1. cubic nickel monoaluminide in Pm3̄m, Y dissolved, chemical potentials bounded by the elemental phases or spontaneous vacancy formation, competing compounds not considered: RPBE on r2SCAN geometries (remark: the same calculation in r2SCAN missed its lab check; may not be converged with the cell's size; this route is in doubt) equilibrium activation energy for diffusion by the Ni vacancy mechanism, relative to its most stable site (Ni-rich limit) 5.89 eV, Al-rich equilibrium activation enthalpy of diffusion via V_Ni, with its most stable site as the zero of energy 2.77 eV
2. cubic trinickel silicide in Pm3̄m, Li dissolved, chemical potentials bounded by the elemental phases or spontaneous vacancy formation, competing compounds not considered: PBEsol on r2SCAN geometries (remark: the same calculation in r2SCAN missed its lab check; this route is in doubt) equilibrium activation energy for diffusion by the Ni vacancy mechanism, relative to its most stable site (Ni-rich limit) 2.88 eV, Si-rich equilibrium activation enthalpy of diffusion via V_Ni, with its most stable site as the zero of energy 1.99 eV